We ran r²SCAN on double perovskite Sr2MgReO6 and found that its ρ_calc is 6.53 g cm⁻³, its energy relative to the most stable decomposition products is -39 meV per atom, its cohesive energy of the solid is 5.71 eV per atom and its total DOS at the Fermi energy is 0.36 per eV per atom.